First-principles data

Compound  Space group  Method  Result
orthorhombic Y5FeAg2  Pbam  r²SCAN  electrons per atom (filled shells, Y 4d) 2.1; band centre from the Fermi level (filled shells, Y 4d) -1.37 eV; electrons per atom (filled shells, Fe 3d) 6.8; band centre from the Fermi level (filled shells, Fe 3d) -2.04 eV; electrons per atom (filled shells, Ag 4d) 9.7; band centre from the Fermi level (filled shells, Ag 4d) -5.14 eV
orthorhombic Sc2TiIn  Cmcm  r²SCAN  electrons per atom (filled shells, Sc 3d) 1.8; band centre from the Fermi level (filled shells, Sc 3d) -1.20 eV; electrons per atom (filled shells, Ti 3d) 2.9; band centre from the Fermi level (filled shells, Ti 3d) -0.83 eV; electrons per atom (filled shells, In 5s) 1.3; band centre from the Fermi level (filled shells, In 5s) -5.86 eV
VMo  Cmmm  r²SCAN  electrons per atom (filled shells, V 3d) 3.9; band centre from the Fermi level (filled shells, V 3d) -1.49 eV; electrons per atom (filled shells, Mo 4d) 5.3; band centre from the Fermi level (filled shells, Mo 4d) -2.39 eV
ScPdGa5  P4/mmm  r²SCAN  electrons per atom (filled shells, Sc 3d) 2.1; band centre from the Fermi level (filled shells, Sc 3d) -2.53 eV; electrons per atom (filled shells, Pd 4d) 9.2; band centre from the Fermi level (filled shells, Pd 4d) -4.57 eV; electrons per atom (filled shells, Ga 4s) 1.1; band centre from the Fermi level (filled shells, Ga 4s) -6.79 eV
C10H12Cu2N10O2  P21/c  r2SCAN+rVV10  electrons per atom (filled shells, N 2p) 3.8; band centre from the valence band top (filled shells, N 2p) -4.50 eV; electrons per atom (filled shells, H 1s) 0.6; band centre from the valence band top (filled shells, H 1s) -6.06 eV
monoclinic KLuBeF6  P21/m  r²SCAN  electrons per atom (filled shells, F 2p) 5.6; band centre from the valence band top (filled shells, F 2p) -2.03 eV
orthorhombic SrTa2N4  Cmcm  r²SCAN  electrons per atom (filled shells, Ta 5d) 2.6; band centre from the valence band top (filled shells, Ta 5d) -3.84 eV; electrons per atom (filled shells, N 2p) 4.2; band centre from the valence band top (filled shells, N 2p) -2.87 eV
hexagonal YCuSi  P-6m2  r²SCAN  electrons per atom (filled shells, Y 4d) 2.1; band centre from the Fermi level (filled shells, Y 4d) -2.25 eV; electrons per atom (filled shells, Cu 3d) 9.7; band centre from the Fermi level (filled shells, Cu 3d) -3.54 eV; electrons per atom (filled shells, Si 3p) 3.4; band centre from the Fermi level (filled shells, Si 3p) -2.46 eV